First-principles data

SevenNet-0 (machine-learned potential) run on strontium dioxide (Pnma) finished: formation energy = -1.88 eV/atom; vs experimental value: SrO2 (tetragonal, I4/mmm): formation enthalpy = -633.5 kJ/mol (298 K)
r2SCAN+D3(BJ) run on ZrSn2S2Se4 (Cm) finished: formation energy = -0.84 eV/atom
PBEsol run on NbSn2 (Fddd) finished: formation energy = -0.21 eV/atom
RPA@r2SCAN run on TiCuAg3Al (Amm2) finished: formation energy = -0.04 eV/atom
r²SCAN run on In2AlAs3 (C2221) (remark: doubtful: it includes the strain energy of another functional's geometry) finished: formation energy = -0.47 eV/atom
MACE-MPA-0 (machine-learned potential) run on MnNi4Ge6 (I-42m) finished: formation energy = -0.13 eV/atom
MACE-MPA-0+D3(BJ) (machine-learned potential) run on Ba5Ta4O15 (P-3m1) finished: formation energy = -3.24 eV/atom
HSE06 run on Ta6Ru7 (R-3m) (remark: doubtful: it includes the strain energy of another functional's geometry) finished: formation energy = -0.23 eV/atom